Calculations on Pt on Si's site next to Sn on Si's site in diamond cubic Si in Fd-3m (in its lowest form at each charge) with HSE yield a lowest eigenvalue of the elastic dipole tensor in charge state +1, with the Fermi level at the VBM (positive for lattice expansion) of 2.6 eV, a middle eigenvalue of the elastic dipole tensor, charge state +1, EF at the valence band maximum (positive for lattice expansion) of 4.0 eV and a largest principal elastic dipole component, q = +1, Fermi level referenced to and set at the VBM (positive sign for lattice dilation) of 12.3 eV.
Calculations on a Pt_i center in α-Al2O3 in R-3c (total spin moment of 1 μB in the -1 charge state and 0 μB in the -2 charge state, with a metastable structure in the -2 charge state) with DD-r2SCAN (remark: one charge is never the lowest (negative U)) yield a mass-weighted displacement ΔQ between charge states -1 and -2 of 4.50 amu^½ Å and a maximum atomic displacement between charge states -1 and -2 of 0.57 Å.
Calculations on the dication [Ti(H2PO4)(H3PO4)(OH)(H2O)3]²⁺ in water (octahedral, singlet, ligand bound by 2 phosphoryl O, protonated at phosphoryl O ×5; ligand, in any protonation state: phosphate) with B3LYP-D4/C-PCM with no outer waters yield a bond distance d(O–H) for the H with the most positive atomic charge of 0.976 Å, a zero-point energy of 464.5 kJ/mol and a co-ordination number of the titanium centre of 6.
Calculations on interstitial B (B_i) diffusion in WC in P-6m2 (kick-out of C by B, fastest direction, within the (001) plane) with RPBE + harmonic transition-state theory on rescaled r2SCAN geometries and vibrations (remark: not checked against measurements; a lower path may have been missed) yield a log₁₀[D(100 °C)/(m² s⁻¹)] of -62.0, a log₁₀[D(400 °C)/(m² s⁻¹)] of -37.1, a log₁₀[D(800 °C)/(m² s⁻¹)] of -25.5, an effective activation energy of diffusivity, −kB d(ln D)/d(1/T), at 400 °C of 4.15 eV and a common logarithm of the diffusion frequency factor D₀ in m²/s at 400 °C of -6.0.
With ωB97M-V/C-PCM//B3LYP-D4, we obtain for the aqueous cleavage of the Si-O bond of Si(OSiH3)F2-OSiH3 (a cluster model of SiO2) by acid hydrolysis with H3O⁺ (1 further explicit water, etchant at 1 mol/L, associative path) (remark: this method missed its lab check; in ωB97M-V/SMD it lies below a neighboring minimum, so is no barrier from that side; with so few waters the separated reactants lie too high, so the etchant seems too reactive) a ΔG_TS1 relative to the sum of the isolated reactants (Si–O bond making, T = 25 °C) of 88.5 kJ/mol.
With PBE0-D3(BJ) on r2SCAN+rVV10 geometries, we obtain for the reaction In-O + HBr → In-Br + H-O of one molecule with one In-O bond in InGaZnO4 (amorphous) (single typical site, bond length 2.08 Å, first shell of target In: 6 O, of leaving O: 2 Ga and 2 In, angles to the bond at O: 104°, 122°, 131°) (remark: the same calculation in r2SCAN+rVV10 missed its lab check on reaction energies; a learned potential made the glass; other bonds change too; the search is unsure in glasses with a metal; the molecule falls apart with no barrier; the attacked bond doesn't fully break) an E(product) − E(empty glass) − E(free molecule) of 1.40 eV.
With ωB97M-V//ωB97X-D3(BJ), we obtain for the gas-phase reaction Ru(C2H5)Cp(CO)2 + Si(NH2)(OSiH3)3 → Ru(NH2)Cp(CO)2 + Si(OSiH3)3(CH2CH3) (second reactant: a molecular model of an amino group on oxide; surface modeled: silicon oxynitride) an Eckart transmission coefficient for the highest-energy transition state at 100 °C of 1, an Eckart transmission coefficient for the highest-energy transition state at 200 °C of 1, an Eckart transmission coefficient for the highest-energy transition state at 300 °C of 1 and an Eckart transmission coefficient for the highest-energy transition state at 400 °C of 1.
Calculations on a Si atom (in C6H15O6Si; bonded to 3 O, and to O of the surface) of the adsorbed product of the step O-Si(OEt)3* + O3 → O-Si(OEt)2(OCHMe-OOOH)* (earlier: Si(OEt)4 binds at O-H and loses OEt as EtOH) on silanol-terminated SiO2 (α-cristobalite, (101) face) with 4.9 single ≡Si–OH sites per nm² (0.61 nm⁻² coverage) with HSE06 ΔSCF on r2SCAN+rVV10 geometries (remark: not checked against measurements; the product may have lower forms) yield a core-level Si 2p3/2 binding-energy shift (relative to Si bonded to 4 O in gaseous Si(OEt)4) of 1.20 eV.
With ωB97X-D3(BJ), we obtain for the product complex of the gas-phase ligand exchange Al(CH3)F2 + Al(CH3)3 → Al(CH3)2F + Al(CH3)2F (calculated as a singlet) a r(Al–F) for the bond made in the reaction of 1.84 Å and a MBO(Al–F) for the bond formed during the reaction of 0.56.
With r2SCAN+rVV10, we obtain for a shorted capacitor of wurtzite ZnO (0001) between N-ended WN(0001) electrodes (8 cation planes thick, NiAs-type WN strained to fit the film, abrupt single-domain model) (remark: not checked against measurements; an electrode reconstructed; a band edge is near the Fermi level in r2SCAN+rVV10, so carriers may spill into the film) an out-of-plane electric field in the film (negative when opposite to the polarization) of 1.9 MV/cm.
Calculations on an O vacancy near the interface of amorphous HfO2 on monolayer WSe2 (5.2 Å into the amorphous HfO2 from interface 1, at a site bonded to 4 Hf) with TASK (remark: one site in one model; a metastable level in HSE06; a nearby site is lower; a lower state of another sort isn't counted; a lower structure may be missing; the same calculation in HSE06 missed its lab check) yield an energy separation from the monolayer WSe2 VBM up to the (+2/+1) transition level of 1.32 eV.
Calculations on the (Li_Zn + V_Zn) complex in B4 ZnO (charge -1, spin 1, about C1 symmetry, nucleus: Zn with 4 O at 1.95 to 1.97 Å, 1.97 Å from the atom with the most spin, the lower in isotropic coupling's size of 2 such) with r2SCAN on HSE06 geometries (remark: the isotropic part lacks core polarization) yield an a_iso(⁶⁷Zn) of -11.9 MHz and a ⁶⁷Zn anisotropic hyperfine constant b (A∥ = a + 2b) of 1.48 MHz.